1. TiHf₂Ba₃O₉ [P4/mmm, #123]: r2SCAN meta-GGA (remark: doubtful) hole mass (harmonic mean over directions) 1.281 m_e
2. ordered AlP₀.₅As₀.₅ [R3m, #160], +0.75% biaxial strain in the (11-20) plane: SevenNet-0+D3(BJ) (machine-learned potential) energy relative to the unstrained cell 1.112 meV/atom, mean in-plane stress, positive in tension 1.114 GPa